Computed values

Compound & Space group & Functional & Result \\
\hline
Cr1 Cu4 & I4/m & DFT-r2SCAN & magnetic moment 0.74 μB/atom \\
Mo2W2S7Te & P3m1 & B1WC & computed band gap 1.30 eV \\